DFT results

α-CsCl in Pm-3m, neutral Cl interstitial, 32-atom cell by GGA-PBE -> net magnetic moment of the simulation cell (spin only) 1 μB, largest on-site spin moment 0.229 μB